First-principles data

transition-state theory on optB88-vdW//r2SCAN+rVV10 (no better than guessing on published processes) run on clean Ru(0001) vs. amorphous SiO₂ with 4.1 OH/nm², initial uptake of (2,4-dimethylpentadienyl)(ethylcyclopentadienyl)ruthenium after the inhibitor (dimethylamino)trimethylsilane (100 Pa; a full layer wherever it stays), 10 Pa precursor partial pressure (remark: r2SCAN+rVV10 missed its lab check on sticking probabilities; first steps on ideal surfaces, not a film's selectivity; one patch of a glass that a learned potential made; the slab has a lower form; this approach missed its lab check on selectivity; uptake on Ru(0001) may be too high; uptake on SiO2 is rough) finished: decadic logarithm of the uptake rate ratio r(Ru(0001))/r(SiO₂) at 150 °C = 19.7, decadic logarithm of the uptake rate ratio r(Ru(0001))/r(SiO₂) at 250 °C = 16.0